DFT results

Crystal & Case & Method & Remark & Activation energy of diffusion for the defect in the +2 charge state, 100–400 °C [eV] \\
\hline
an O vacancy in amorphous InGaZnO4 of low density (4.75 g/cm³) & mean over samples & HSE06 + transition-state theory with r2SCAN prefactors & a learned potential made the glass; not checked against measurements & 1.61 \\